La3Te4 (I-43d): calculated and measured properties

Superconducting temperature
- measured: 5.3 K (Th3P4 type)
- calculated, PBEsol with spin–orbit coupling, by McMillan's formula: 2.5 K
- calculated, r2SCAN meta-GGA: 4.7 K
- calculated, PBEsol with spin–orbit coupling: 2.3 K
- calculated, r2SCAN, by Allen and Dynes formula: 5 K
- calculated, r2SCAN, by McMillan's formula: 4.8 K
- calculated, PBEsol with spin–orbit coupling, by Allen and Dynes formula: 2.6 K